hydroxylated monoclinic ZrO2(-111), with 4.5 bridging OH per nm², N atom (bonded to H and 2 C; donating an H bond to O) of intact adsorbed pyrrole, coverage 0.75 per nm² by r2SCAN ΔSCF on r2SCAN+rVV10 geometries (remark: not checked against measurements) => core-level N 1s binding-energy shift (relative to N bonded to H and 2 C in gaseous pyrrole) -1.38 eV, initial-state part of the N 1s shift (relative to N bonded to H and 2 C in gaseous pyrrole) 0.08 eV, final-state (screening) part of the N 1s shift (relative to N bonded to H and 2 C in gaseous pyrrole) -1.46 eV
SiO₂ (nitrided) on SiC (4H polytype, (112̄0) plane), N atom (bonded to 1 C at 1.55 Å and 2 Si at 1.78 to 1.80 Å; bonded to the added C; 0.9 Å into the 4H-SiC from the interface) at C on Si's site (charge 0; 0.9 Å into the 4H-SiC from the interface) in a stack by r2SCAN ΔSCF on HSE06 geometries (remark: atoms' shifts narrowly missed their lab check; one small model of the interface) => N 1s binding energy shift with respect to the same atom without the defect 0.33 eV
Si3N4 on the polar faces of Al0.25Ga0.75N, N atom (bonded to 1 Al at 1.89 Å and 3 Ga at 1.93 to 1.98 Å; 3.9 Å from the defect's centre; 1.4 Å into the Al0.25Ga0.75N from the interface at the metal face (0001) of Al0.25Ga0.75N) at interstitial H (charge -1; 2.6 Å into the Al0.25Ga0.75N from the interface at the metal face (0001) of Al0.25Ga0.75N) in a stack by HSE06 ΔSCF (remark: atoms' shifts narrowly missed their lab check; one small model of the interface) => N 1s core-level shift relative to the mean binding energy inside defect-free Al₀.₂₅Ga₀.₇₅N -0.51 eV
Si₃N₄/GaN system (polar GaN orientations), N atom (bonded to 4 Si at 1.78 to 1.96 Å; 2.1 Å from the defect's centre; 4.1 Å into the amorphous Si3N4 from the interface at the N face (000-1) of GaN) at an N vacancy (charge +3; 4.0 Å into the amorphous Si3N4 from the interface at the N face (000-1) of GaN) in a stack by PBEsol ΔSCF on HSE06 geometries (remark: atoms' shifts narrowly missed their lab check; one small model of the interface; includes this model's interface dipole) => N 1s core-level shift relative to the mean binding energy inside defect-free GaN 2.32 eV, initial-state contribution to the N 1s core-level shift relative to the mean line position inside defect-free GaN 1.67 eV, contribution of final-state effects to the nitrogen 1s XPS peak shift from the mean position inside the GaN without the defect 0.65 eV
bare Cu(100) surface, N atom (in C6H18N3Sn; bonded to 2 C and Sn; one of 2 alike) of reacted Sn(NMe2)4 (split into C6H18N3Sn (on Cu) and C2H6N (on Cu)), coverage = 0.99/nm2 by r2SCAN ΔSCF on r2SCAN+rVV10 geometries (remark: not checked against measurements; other products may be lower) => vacuum-referenced N 1s binding-energy shift (using the adsorbate-free surface work function) relative to N bonded to 2 C and Sn in gaseous Sn(NMe2)4 -1.25 eV, N 1s core-level shift excluding final-state screening (vs. N coordinated to 2 C and one Sn in Sn(NMe2)4 gas, adsorbate-free substrate work function added) 0.54 eV, final-state (screening) part of the N 1s shift (relative to N bonded to 2 C and Sn in gaseous Sn(NMe2)4, after adding the adsorbate-free surface's work function) -1.79 eV
HfO₂(1̄11) (monoclinic, fluorinated, F coverage 18.3 nm⁻²), N atom (bonded to 2 C and Zr; one of 2 alike) of intact adsorbed Zr(NMe2)4, coverage = 0.76/nm2 by PBEsol ΔSCF on r2SCAN+rVV10 geometries (remark: not checked against measurements; the surface is metastable, as it has a lower form; a bond of the surface opens) => N 1s core-level shift relative to N bonded to 2 C and Zr in gas-phase Zr(NMe2)4 1.50 eV
NH₂- and NH-covered beta-phase Si₃N₄(0001) (6.0 and 6.0 per nm², respectively), N atom (in C6H18N3Zr; bonded to 2 H and Zr; accepting an H bond from N) of the adsorbed product of the step N-Zr(NEtMe)3* + NH3 → N-Zr(NH2)(NEtMe)2* + HNEtMe (earlier: Zr(NEtMe)4 binds at N-H and loses NEtMe as HNEtMe), coverage = 0.67/nm2 by HSE06 ΔSCF on r2SCAN+rVV10 geometries (remark: not checked against measurements; the product may have lower forms) => N 1s chemical shift referenced to the nitrogen atom bonded to 3 H in the free NH₃ molecule -4.40 eV
h-BN (P63/mmc), Mg on B's site next to Mg on B's site, at the measured lattice, charge -2, atom: N with 2 B at 1.41 to 1.54 Å and 2 Mg at 1.95 to 2.00 Å, part of the defect by HSE06 ΔSCF on r2SCAN geometries (remark: such values missed their lab check) => N 1s core-level shift relative to the perfect crystal -3.89 eV
bare Ru(0001) surface, N atom (bonded to 2 C and Mo) of intact adsorbed Mo(NtBu)2(NMe2)2, coverage = 0.63/nm2 by PBEsol ΔSCF on r2SCAN+rVV10 geometries (remark: not checked against measurements; partly dissociated, with a bond stretched by over 18%) => core-level N 1s binding-energy shift (relative to N bonded to 2 C and Mo in gaseous Mo(NtBu)2(NMe2)2, after adding the adsorbate-free surface's work function) -0.12 eV
bare Al(111), N atom (bonded to 2 C and Ti; one of 2 alike) of intact adsorbed Ti(NMe2)4, coverage 0.91 per nm² by r2SCAN ΔSCF on r2SCAN+rVV10 geometries (remark: not checked against measurements; partly dissociated, with a bond stretched by over 18%; the hole is probably overscreened in this small cell) => N 1s binding energy shift with respect to N bound to 2 C and one Ti in gas-phase TDMAT (work function of the adsorbate-free surface added) -0.41 eV, final-state (screening) part of the N 1s shift (relative to N bonded to 2 C and Ti in gaseous Ti(NMe2)4, after adding the adsorbate-free surface's work function) -1.96 eV
Al₀.₂₅Ga₀.₇₅N grown pseudomorphically on GaN(0001), N atom (bonded to 4 Ga at 1.98 to 2.13 Å and 1 Al at 2.21 Å; 4.9 Å from the defect's centre; 1.2 Å into the Al0.25Ga0.75N from the interface at the Ga face (0001) of GaN) at an N vacancy (charge +3; 6.1 Å into the Al0.25Ga0.75N from the interface at the Ga face (0001) of GaN) in a stack by PBEsol ΔSCF on HSE06 geometries (remark: atoms' shifts narrowly missed their lab check; one small model of the interface; the alloy is an ordered stand-in; includes this model's interface dipole) => N 1s core-level shift relative to the mean binding energy inside defect-free GaN 1.13 eV, initial-state contribution to the N 1s core-level shift relative to the mean line position inside defect-free GaN 1.25 eV, contribution of final-state effects to the nitrogen 1s XPS peak shift from the mean position inside the GaN without the defect -0.12 eV